First-principles data

crystal & system & method & remark & ⁷¹Ga quadrupolar coupling constant C_Q [MHz] \\
\hline
amorphous In-Ga-Zn oxide (In:Ga:Zn = 1:2:1) & Ga atom (bonded to 4 O at 1.80 to 1.86 Å), defect-free, quenched sample 2 & HSE06 on r2SCAN geometries & such values missed their lab check; a learned potential made the glass & -12.7 \\